Relaxed structures from a DFT study of CO adsorbed on bare Ge(111), with adatoms and rest atoms (2×2)

They can include metastable forms and reference structures, such as a clean host or a free molecule. Learned potentials proposed many of the starting structures, and made any amorphous part.

A slab (CGe75H12O), relaxed in r2SCAN+rVV10 with the first 36 atoms held:
89
Lattice="13.8561 0 0 -6.928 11.9997 0 0 0 27" pbc="T T F"
H 0.021 0.011 5.003
H 6.934 0.01 5
H 3.463 1.998 5.003
H 10.391 2.024 5.003
H 0.006 4.01 5
H 6.949 4.011 5.003
H 3.463 6.024 5.003
H 10.391 5.998 5.003
H 0.021 8.011 5.003
H 6.934 8.01 5
H -3.465 10.024 5.003
H 3.463 9.998 5.003
Ge 0 0 6.544
Ge 6.928 0 6.544
Ge 3.464 2 6.544
Ge 10.392 2 6.544
Ge 0 4 6.544
Ge 6.928 4 6.544
Ge -3.464 6 6.544
Ge 3.464 6 6.544
Ge 0 8 6.544
Ge 6.928 8 6.544
Ge -3.464 10 6.544
Ge 3.464 10 6.544
Ge 4.619 0 7.36
Ge 11.547 0 7.36
Ge 1.155 2 7.36
Ge 8.083 2 7.36
Ge -2.309 4 7.36
Ge 4.619 4 7.36
Ge 1.155 6 7.36
Ge 8.083 6 7.36
Ge -2.309 8 7.36
Ge 4.619 8 7.36
Ge -5.773 10 7.36
Ge 1.155 10 7.36
Ge 4.701 0.006 9.795
Ge 11.55 0.006 9.839
Ge 8.045 1.935 9.795
Ge 1.119 2.074 9.795
Ge -2.227 4.006 9.795
Ge 4.622 4.006 9.839
Ge 1.117 5.934 9.794
Ge 8.046 6.073 9.794
Ge -2.305 8.006 9.837
Ge 4.7 8.005 9.795
Ge 8.044 9.935 9.794
Ge 1.119 10.074 9.795
Ge 2.311 0.002 10.236
Ge 9.239 4.002 10.237
Ge 2.31 8.002 10.237
Ge 9.258 0.004 10.731
Ge 5.767 2.02 10.731
Ge 12.696 1.99 10.73
Ge 2.329 4.004 10.731
Ge -1.161 6.019 10.729
Ge 5.768 5.99 10.731
Ge -4.598 8.004 10.725
Ge -1.159 9.99 10.729
Ge 5.767 10.019 10.731
Ge 2.319 0.026 12.62
Ge 9.248 4.02 12.621
Ge 2.321 8.023 12.621
Ge 9.076 0.014 13.233
Ge 5.867 1.868 13.232
Ge -1.067 2.155 13.233
Ge 2.148 4.016 13.232
Ge -1.062 5.87 13.229
Ge 5.863 6.154 13.233
Ge 9.076 8.015 13.222
Ge 5.867 9.867 13.233
Ge -1.066 10.152 13.229
Ge 0.109 0.011 13.768
Ge 3.422 1.928 13.774
Ge 10.345 2.101 13.769
Ge 7.038 4.011 13.77
Ge 10.351 5.929 13.767
Ge 3.417 6.103 13.767
Ge 0.107 8.011 13.769
Ge 3.422 9.926 13.774
Ge -3.509 10.1 13.761
Ge 6.931 0.006 14.484
Ge 0.003 4.012 14.484
Ge 6.938 8.009 14.484
Ge 2.316 0.006 15.2
Ge 9.244 4.013 15.201
Ge 2.311 8.009 15.202
C -2.657 8.027 16.299
O -3.24 8.033 17.264

A slab (CGe75H12O), relaxed in r2SCAN+rVV10 with the first 36 atoms held:
89
Lattice="13.8561 0 0 -6.928 11.9997 0 0 0 27" pbc="T T F"
H 0.021 0.011 5.003
H 6.934 0.01 5
H 3.463 1.998 5.003
H 10.391 2.024 5.003
H 0.006 4.01 5
H 6.949 4.011 5.003
H 3.463 6.024 5.003
H 10.391 5.998 5.003
H 0.021 8.011 5.003
H 6.934 8.01 5
H -3.465 10.024 5.003
H 3.463 9.998 5.003
Ge 0 0 6.544
Ge 6.928 0 6.544
Ge 3.464 2 6.544
Ge 10.392 2 6.544
Ge 0 4 6.544
Ge 6.928 4 6.544
Ge -3.464 6 6.544
Ge 3.464 6 6.544
Ge 0 8 6.544
Ge 6.928 8 6.544
Ge -3.464 10 6.544
Ge 3.464 10 6.544
Ge 4.619 0 7.36
Ge 11.547 0 7.36
Ge 1.155 2 7.36
Ge 8.083 2 7.36
Ge -2.309 4 7.36
Ge 4.619 4 7.36
Ge 1.155 6 7.36
Ge 8.083 6 7.36
Ge -2.309 8 7.36
Ge 4.619 8 7.36
Ge -5.773 10 7.36
Ge 1.155 10 7.36
Ge 4.702 0.005 9.795
Ge 11.551 0.004 9.838
Ge 8.045 1.935 9.795
Ge 1.12 2.073 9.795
Ge -2.227 4.006 9.795
Ge 4.622 4.006 9.838
Ge 1.117 5.934 9.795
Ge 8.046 6.075 9.795
Ge -2.305 8.006 9.838
Ge 4.701 8.005 9.794
Ge 8.046 9.934 9.794
Ge 1.119 10.073 9.795
Ge 2.311 0.001 10.236
Ge 9.238 4.003 10.234
Ge 2.311 8.001 10.236
Ge 9.258 0.004 10.729
Ge 5.767 2.019 10.73
Ge 12.696 1.99 10.727
Ge 2.33 4.004 10.73
Ge -1.161 6.019 10.73
Ge 5.767 5.99 10.73
Ge -4.598 8.004 10.73
Ge -1.16 9.99 10.73
Ge 5.768 10.017 10.729
Ge 2.328 0.026 12.619
Ge 9.245 4.031 12.616
Ge 2.318 8.022 12.619
Ge 9.076 0.017 13.23
Ge 5.866 1.87 13.231
Ge -1.067 2.155 13.228
Ge 2.148 4.016 13.232
Ge -1.062 5.869 13.231
Ge 5.861 6.158 13.232
Ge 9.073 8.017 13.231
Ge 5.866 9.868 13.229
Ge -1.066 10.154 13.232
Ge 0.112 0.01 13.758
Ge 3.422 1.929 13.778
Ge 10.342 2.107 13.755
Ge 7.037 4.013 13.767
Ge 10.349 5.93 13.773
Ge 3.417 6.103 13.768
Ge 0.109 8.01 13.771
Ge 3.422 9.927 13.769
Ge -3.511 10.101 13.769
Ge 6.933 0.01 14.484
Ge 0.004 4.008 14.484
Ge 6.932 8.012 14.489
Ge 2.312 0.008 15.201
Ge 9.244 4.006 15.198
Ge 2.316 8.011 15.201
C 4.996 11.449 16.474
O 11.427 0.411 16.789

A slab (CGe75H12O), relaxed in r2SCAN+rVV10 with the first 36 atoms held:
89
Lattice="13.8561 0 0 -6.928 11.9997 0 0 0 27" pbc="T T F"
H 0.021 0.011 5.003
H 6.934 0.01 5
H 3.463 1.998 5.003
H 10.391 2.024 5.003
H 0.006 4.01 5
H 6.949 4.011 5.003
H 3.463 6.024 5.003
H 10.391 5.998 5.003
H 0.021 8.011 5.003
H 6.934 8.01 5
H -3.465 10.024 5.003
H 3.463 9.998 5.003
Ge 0 0 6.544
Ge 6.928 0 6.544
Ge 3.464 2 6.544
Ge 10.392 2 6.544
Ge 0 4 6.544
Ge 6.928 4 6.544
Ge -3.464 6 6.544
Ge 3.464 6 6.544
Ge 0 8 6.544
Ge 6.928 8 6.544
Ge -3.464 10 6.544
Ge 3.464 10 6.544
Ge 4.619 0 7.36
Ge 11.547 0 7.36
Ge 1.155 2 7.36
Ge 8.083 2 7.36
Ge -2.309 4 7.36
Ge 4.619 4 7.36
Ge 1.155 6 7.36
Ge 8.083 6 7.36
Ge -2.309 8 7.36
Ge 4.619 8 7.36
Ge -5.773 10 7.36
Ge 1.155 10 7.36
Ge 4.701 0.005 9.795
Ge 11.55 0.006 9.838
Ge 8.046 1.935 9.795
Ge 1.119 2.073 9.795
Ge -2.226 4.006 9.794
Ge 4.622 4.006 9.838
Ge 1.117 5.935 9.795
Ge 8.048 6.073 9.795
Ge -2.306 8.006 9.838
Ge 4.7 8.006 9.794
Ge 8.045 9.935 9.795
Ge 1.119 10.073 9.795
Ge 2.311 0.002 10.238
Ge 9.24 4.001 10.236
Ge 2.311 8.002 10.236
Ge 9.258 0.004 10.73
Ge 5.767 2.019 10.729
Ge 12.696 1.99 10.729
Ge 2.33 4.004 10.73
Ge -1.161 6.02 10.731
Ge 5.768 5.99 10.727
Ge -4.598 8.004 10.73
Ge -1.16 9.99 10.73
Ge 5.767 10.02 10.729
Ge 2.324 0.024 12.621
Ge 9.255 4.022 12.619
Ge 2.321 8.024 12.619
Ge 9.077 0.015 13.231
Ge 5.867 1.868 13.23
Ge -1.066 2.154 13.231
Ge 2.149 4.015 13.232
Ge -1.061 5.869 13.232
Ge 5.862 6.152 13.227
Ge 9.077 8.015 13.232
Ge 5.865 9.869 13.229
Ge -1.065 10.153 13.232
Ge 0.111 0.01 13.767
Ge 3.423 1.929 13.776
Ge 10.347 2.1 13.769
Ge 7.042 4.009 13.759
Ge 10.35 5.928 13.775
Ge 3.418 6.102 13.762
Ge 0.112 8.01 13.77
Ge 3.421 9.927 13.774
Ge -3.51 10.101 13.768
Ge 6.933 0.009 14.484
Ge 0.005 4.009 14.485
Ge 6.932 8.009 14.481
Ge 2.314 0.009 15.202
Ge 9.237 4.01 15.202
Ge 2.318 8.006 15.201
O 5.068 5.261 16.963
C 6.177 5.427 17.087

A slab (CGe75H12O), relaxed in r2SCAN+rVV10 with the first 36 atoms held:
89
Lattice="13.8561 0 0 -6.928 11.9997 0 0 0 27" pbc="T T F"
H 0.021 0.011 5.003
H 6.934 0.01 5
H 3.463 1.998 5.003
H 10.391 2.024 5.003
H 0.006 4.01 5
H 6.949 4.011 5.003
H 3.463 6.024 5.003
H 10.391 5.998 5.003
H 0.021 8.011 5.003
H 6.934 8.01 5
H -3.465 10.024 5.003
H 3.463 9.998 5.003
Ge 0 0 6.544
Ge 6.928 0 6.544
Ge 3.464 2 6.544
Ge 10.392 2 6.544
Ge 0 4 6.544
Ge 6.928 4 6.544
Ge -3.464 6 6.544
Ge 3.464 6 6.544
Ge 0 8 6.544
Ge 6.928 8 6.544
Ge -3.464 10 6.544
Ge 3.464 10 6.544
Ge 4.619 0 7.36
Ge 11.547 0 7.36
Ge 1.155 2 7.36
Ge 8.083 2 7.36
Ge -2.309 4 7.36
Ge 4.619 4 7.36
Ge 1.155 6 7.36
Ge 8.083 6 7.36
Ge -2.309 8 7.36
Ge 4.619 8 7.36
Ge -5.773 10 7.36
Ge 1.155 10 7.36
Ge 8.053 1.92 9.802
Ge 1.136 2.068 9.798
Ge -2.241 4.018 9.798
Ge 4.65 4.012 9.83
Ge 1.148 5.987 9.785
Ge 8.03 6.074 9.801
Ge -2.315 8.033 9.83
Ge 4.665 8.004 9.789
Ge 8.028 9.934 9.802
Ge 1.136 10.042 9.789
Ge -2.218 11.991 9.801
Ge 4.601 11.968 9.832
Ge 9.225 4.003 10.237
Ge -4.61 11.991 10.237
Ge 2.319 8.016 10.376
Ge 5.768 2.014 10.726
Ge 12.683 1.968 10.652
Ge 2.349 4.025 10.676
Ge -1.152 6.046 10.676
Ge 5.756 6.006 10.749
Ge -4.603 8.002 10.726
Ge -1.14 9.988 10.749
Ge 5.755 10 10.754
Ge 2.319 11.984 10.754
Ge 9.204 3.996 12.628
Ge -4.605 11.969 12.628
Ge 2.313 8.006 12.725
Ge 12.651 1.912 13.15
Ge 5.883 1.844 13.23
Ge 2.453 4.076 13.178
Ge -1.16 6.162 13.177
Ge 9.048 8.016 13.23
Ge 5.789 6.153 13.255
Ge 5.757 9.825 13.263
Ge -1.029 10.089 13.255
Ge 2.167 11.898 13.263
Ge 0.01 4.017 13.564
Ge 3.437 1.862 13.791
Ge 10.245 2.065 13.805
Ge 6.997 4.017 13.762
Ge 10.287 5.908 13.791
Ge -3.483 10.068 13.762
Ge -6.798 11.905 13.805
Ge 3.4 6.229 14.042
Ge 0.23 8.059 14.042
Ge 3.364 9.825 14.029
Ge 6.912 7.995 14.48
Ge 0.004 11.983 14.48
Ge 9.201 4.005 15.233
Ge -4.596 11.971 15.233
C 0.014 4.029 15.528
Ge 2.33 8.036 15.774
O 0.021 4.045 16.663
